Simulation summary

TlPHS3 in C2/m was studied in r2SCAN meta-GGA, where its principal component of the electric field gradient at the thallium site equals 3.34 ×10²¹ V/m², its quadrupole asymmetry parameter for thallium equals 0.58, its principal component of the electric field gradient at the phosphorus site equals -1.53 ×10²¹ V/m², its quadrupole asymmetry parameter for phosphorus equals 0.90, its principal component of the electric field gradient at the hydrogen site equals 0.38 ×10²¹ V/m² and its quadrupole asymmetry parameter for hydrogen equals 0.28.

Within r2SCAN meta-GGA, LaLuO3 in Pnma is found to have a principal component of the electric field gradient at the lanthanum site of -14.8 ×10²¹ V/m², a quadrupole asymmetry parameter for lanthanum of 0.42, a magnitude of the La quadrupole coupling constant of 73.8 MHz, a highest La NQR frequency of 15.5 MHz, a principal component of the electric field gradient at the lutetium site of 6.09 ×10²¹ V/m² and a quadrupole asymmetry parameter for lutetium of 0.65.

Ag2Pd5Sc in I4/mmm was studied in r2SCAN meta-GGA, where its principal component of the electric field gradient at the scandium site equals -0.03 ×10²¹ V/m², its principal component of the electric field gradient at the silver site equals -1.35 ×10²¹ V/m² and its quadrupole asymmetry parameter for silver equals 0.00.

ZnCa2AsP in Cmc2_1 was studied in r2SCAN meta-GGA, where its principal component of the electric field gradient at the zinc site equals -3.52 ×10²¹ V/m², its quadrupole asymmetry parameter for zinc equals 0.72, its magnitude of the Zn quadrupole coupling constant equals 10.4 MHz, its highest Zn NQR frequency equals 2.88 MHz, its principal component of the electric field gradient at the arsenic site equals -12.1 ×10²¹ V/m² and its quadrupole asymmetry parameter for arsenic equals 0.99.

Sn2Al3ZnY3 in P-62m was studied in r2SCAN meta-GGA, where its principal component of the electric field gradient at the aluminum site equals 1.01 ×10²¹ V/m², its quadrupole asymmetry parameter for aluminum equals 0.16, its magnitude of the Al quadrupole coupling constant equals 3.56 MHz, its highest Al NQR frequency equals 1.06 MHz, its principal component of the electric field gradient at the tin site equals -13.6 ×10²¹ V/m² and its quadrupole asymmetry parameter for tin equals 0.00.

La2Co2Si in C2/c was studied in r2SCAN meta-GGA, where its principal component of the electric field gradient at the lanthanum site equals -13.9 ×10²¹ V/m², its quadrupole asymmetry parameter for lanthanum equals 0.40, its magnitude of the La quadrupole coupling constant equals 69.3 MHz, its highest La NQR frequency equals 14.6 MHz, its principal component of the electric field gradient at the cobalt site equals 6.88 ×10²¹ V/m² and its quadrupole asymmetry parameter for cobalt equals 0.23.

Within r2SCAN+rVV10, BiY3Se in Pnma is found to have a principal component of the electric field gradient at the bismuth site of -26.2 ×10²¹ V/m², a quadrupole asymmetry parameter for bismuth of 0.70, a magnitude of the Bi quadrupole coupling constant of 267 MHz, a highest Bi NQR frequency of 42.7 MHz, a principal component of the electric field gradient at the selenium site of 3.05 ×10²¹ V/m² and a quadrupole asymmetry parameter for selenium of 0.78.

Within r2SCAN meta-GGA, CaAu2Ge2 in I4/mmm is found to have a principal component of the electric field gradient at the calcium site of -0.18 ×10²¹ V/m², a quadrupole asymmetry parameter for calcium of 0.00, a magnitude of the Ca quadrupole coupling constant of 0.178 MHz, a highest Ca NQR frequency of 0.038 MHz, a principal component of the electric field gradient at the germanium site of 1.89 ×10²¹ V/m² and a quadrupole asymmetry parameter for germanium of 0.00.

Within r2SCAN meta-GGA, CdNi4Nd in F-43m is found to have a principal component of the electric field gradient at the neodymium site of 0.00 ×10²¹ V/m², a principal component of the electric field gradient at the nickel site of -1.39 ×10²¹ V/m², a quadrupole asymmetry parameter for nickel of 0.00, a magnitude of the Ni quadrupole coupling constant of 5.43 MHz, a highest Ni NQR frequency of 2.72 MHz and a principal component of the electric field gradient at the cadmium site of 0.00 ×10²¹ V/m².

La8As3Se4S in R-3m was studied in r2SCAN+rVV10, where its principal component of the electric field gradient at the arsenic site equals -0.89 ×10²¹ V/m², its quadrupole asymmetry parameter for arsenic equals 0.83, its magnitude of the As quadrupole coupling constant equals 6.68 MHz, its highest As NQR frequency equals 3.70 MHz, its principal component of the electric field gradient at the sulfur site equals 0.53 ×10²¹ V/m² and its quadrupole asymmetry parameter for sulfur equals 0.00.

ZnMnO5As in Pnma was studied in r2SCAN+U, where its principal component of the electric field gradient at the zinc site equals -9.33 ×10²¹ V/m², its quadrupole asymmetry parameter for zinc equals 0.80, its magnitude of the Zn quadrupole coupling constant equals 27.5 MHz, its highest Zn NQR frequency equals 7.53 MHz, its principal component of the electric field gradient at the manganese site equals -1.72 ×10²¹ V/m² and its quadrupole asymmetry parameter for manganese equals 1.

Ir4ZrSc5 in P4/mmm was studied in r2SCAN meta-GGA, where its principal component of the electric field gradient at the zirconium site equals 5.42 ×10²¹ V/m², its quadrupole asymmetry parameter for zirconium equals 0.00, its magnitude of the Zr quadrupole coupling constant equals 23.1 MHz and its highest Zr NQR frequency equals 6.92 MHz.

Zn2Au2Sr3Sb4 in P-3m1 was studied in r2SCAN+rVV10, where its principal component of the electric field gradient at the zinc site equals -0.44 ×10²¹ V/m², its quadrupole asymmetry parameter for zinc equals 0.00, its magnitude of the Zn quadrupole coupling constant equals 1.30 MHz and its highest Zn NQR frequency equals 0.389 MHz.

Within r2SCAN meta-GGA, Ca6Ge2ON in Fm-3m is found to have a principal component of the electric field gradient at the calcium site of -6.93 ×10²¹ V/m², a quadrupole asymmetry parameter for calcium of 0.00, a magnitude of the Ca quadrupole coupling constant of 6.83 MHz, a highest Ca NQR frequency of 1.46 MHz, a principal component of the electric field gradient at the germanium site of 0.00 ×10²¹ V/m² and a principal component of the electric field gradient at the oxygen site of 0.00 ×10²¹ V/m².

V2ScBaO8 in P-3m1 was studied in r2SCAN meta-GGA, where its principal component of the electric field gradient at the barium site equals -15.7 ×10²¹ V/m², its quadrupole asymmetry parameter for barium equals 0.00, its magnitude of the Ba quadrupole coupling constant equals 89.8 MHz, its highest Ba NQR frequency equals 44.9 MHz, its principal component of the electric field gradient at the scandium site equals -2.78 ×10²¹ V/m² and its quadrupole asymmetry parameter for scandium equals 0.00.

Nb2GaC in R-3m was studied in r2SCAN meta-GGA, where its principal component of the electric field gradient at the niobium site equals 2.57 ×10²¹ V/m², its quadrupole asymmetry parameter for niobium equals 0.00, its magnitude of the Nb quadrupole coupling constant equals 19.9 MHz, its highest Nb NQR frequency equals 3.32 MHz, its principal component of the electric field gradient at the gallium site equals -15.5 ×10²¹ V/m² and its quadrupole asymmetry parameter for gallium equals 0.00.